self-trapped holes (a peroxide at charge +2) in amorphous InGaZnO4 of low density (5.24 g/cm³), on atoms within a few Å of an O site at the top of the valence band, originally bonded to Ga at 1.88 Å, Zn at 1.94 Å, In at 2.01 Å by HISS (remark: a learned potential made the glass; not checked against measurements, and a related check on crystals missed; one site in one model) -> E<sub>c</sub> − ε(0/2+) 2.32 eV, ε(0/2+) − E<sub>v</sub> 0.97 eV